First-principles data

Calculations on carbon at the nitrogen position neighboring magnesium at the aluminum position in wurtzite AlN (in its lowest form at each charge) with DFT-HSE06 (remark: the spin is unsure; not checked against measurements) yield a transition level above the valence band top at a hydrostatic volume change of -1.5% (0/-1) of 1.256 eV, a transition level above the valence band top at a hydrostatic volume change of +1.5% (0/-1) of 1.256 eV, a transition level above the valence band top at -2% biaxial strain in the (001) plane (0/-1) of 1.486 eV, a transition level above the valence band top at +2% biaxial strain in the (001) plane (0/-1) of 1.042 eV, a transition level above the valence band top at -1% strain under uniaxial stress along [100] in the most favourable orientation (0/-1) of 1.347 eV and a transition level above the valence band top at +1% strain under uniaxial stress along [100] in the most favourable orientation (0/-1) of 1.250 eV.

Calculations on carbon at the oxygen position neighboring tungsten at the hafnium position in ordered Hf0.5Zr0.5O2 (Pc) (an ordered alloy, in its lowest form at each charge) with DFT-HSE06 (remark: the supercell may bias an open shell's anisotropy; its two charges lie on unlike sites or axes; not checked against measurements) yield a transition level above the valence band top at a hydrostatic volume change of -1.5% (0/-1) of 4.269 eV, a transition level above the valence band top at a hydrostatic volume change of +1.5% (0/-1) of 4.103 eV, a transition level above the valence band top at -2% biaxial strain in the (001) plane (0/-1) of 4.324 eV, a transition level above the valence band top at -1% strain under uniaxial stress along [100] (0/-1) of 4.181 eV and a transition level above the valence band top at +1% strain under uniaxial stress along [100] (0/-1) of 4.181 eV.

Calculations on indium at the hafnium position neighboring a hydrogen interstitial in m-HfO2 (in its lowest form at each charge) with DFT-HSE06 (remark: the pair may not be bound; not checked against measurements) yield a transition level above the valence band top at a hydrostatic volume change of -1.5% (0/-2) of 4.408 eV, a transition level above the valence band top at a hydrostatic volume change of +1.5% (0/-2) of 4.334 eV, a transition level above the valence band top at +2% biaxial strain in the (001) plane (0/-2) of 4.274 eV, a transition level above the valence band top at -1% strain under uniaxial stress along [100] (0/-2) of 4.420 eV and a transition level above the valence band top at +1% strain under uniaxial stress along [100] (0/-2) of 4.303 eV.

Calculations on As on Si's site next to a vacancy of Si in α-quartz SiO2 (P3221) (in its lowest form at each charge) with DFT-HSE06 (remark: depends on the cell's size; the supercell may bias an open shell's anisotropy; not checked against measurements) yield a transition level above the valence band top at a hydrostatic volume change of -1.5% (+1/0) of 2.592 eV, a transition level above the valence band top at a hydrostatic volume change of +1.5% (+1/0) of 2.502 eV, a transition level above the valence band top at -2% biaxial strain in the (001) plane (+1/0) of 2.577 eV, a transition level above the valence band top at -1% strain under uniaxial stress along [100] in the most favourable orientation (+1/0) of 2.558 eV and a transition level above the valence band top at +1% strain under uniaxial stress along [100] in the most favourable orientation (+1/0) of 2.534 eV.

With DFT-HSE06, we obtain for nitrogen at the carbon position neighboring nitrogen at the carbon position in 4H-SiC (in its lowest form at each charge) (remark: the pair may not be bound; not checked against measurements) a transition level above the valence band top at a hydrostatic volume change of -1.5% (+2/+1) of 2.810 eV, a transition level above the valence band top at -2% biaxial strain in the (001) plane (+2/+1) of 2.757 eV and a transition level above the valence band top at -1% strain under uniaxial stress along [100] in the most favourable orientation (+2/+1) of 2.706 eV.

Calculations on magnesium at the gallium position neighboring zinc at the gallium position in wurtzite GaN (P63mc) (in its lowest form at each charge) with DFT-HSE06 (remark: its two charges lie on unlike sites or axes; not checked against measurements) yield a transition level above the valence band top at a hydrostatic volume change of -1.5% (0/-1) of 0.274 eV, a transition level above the valence band top at a hydrostatic volume change of +1.5% (0/-1) of 0.266 eV, a transition level above the valence band top at -2% biaxial strain in the (001) plane (0/-1) of 0.184 eV, a transition level above the valence band top at +2% biaxial strain in the (001) plane (0/-1) of 0.255 eV, a transition level above the valence band top at -1% strain under uniaxial stress along [100] in the most favourable orientation (0/-1) of 0.199 eV and a transition level above the valence band top at +1% strain under uniaxial stress along [100] in the most favourable orientation (0/-1) of 0.250 eV.